Computed values

Crystal  Symmetry  Method  Result
SrCu2Zn5  Immm  r²SCAN  resistivity times mean free path along worst axis 13.4 ×10⁻¹⁶ Ω m²
monoclinic Nb$_{3}$TiO$_{2}$Cl$_{7}$  C2/c  r2SCAN+U  magnetisation 0.039 T
Rb3Ag2CeCl9  P-3m1  r2SCAN+rVV10  energy above hull 38 meV/atom; cohesive energy 3.55 eV/atom; density 3.49 g/cm³
monoclinic BiNiAs  P2$_{1}$/c  r²SCAN  states at Fermi level with spin-orbit coupling 0.46 per eV per atom
NbNiGa  P63/mmc  r²SCAN  reflectance (450 nm) 53 %; reflectance (550 nm) 52 %; reflectance (633 nm) 57 %; reflectance (650 nm) 58 %
triclinic V$_{6}$O$_{5}$F$_{19}$  P1  r2SCAN+U+rVV10  hole mass (along a) 9.7 m_e
Ti$_{2}$GeC MAX phase  -  r²SCAN  unscreened plasma energy of free electrons 4.68 eV; least unscreened plasma energy over polarisations 4.04 eV; lowest plasmon 17.70 eV; sunlight absorbed by an opaque piece 47 %; daylight through a 10 nm film 24 %; width of hyperbolic range 0.00 eV
orthorhombic Hg$_{3}$Te$_{2}$S  Cmc2$_{1}$  r2SCAN+rVV10  bulk over shear modulus 3.70; longitudinal sound speed 2.87 km/s; transverse sound speed 1.28 km/s; mean sound speed 1.44 km/s; Debye temperature 136 K; minimum lattice thermal conductivity 0.30 W/(m K)